With HSE06, we obtain for AlNaO4Pt in Imma, no. 74 a calculated band gap of 3.66 eV.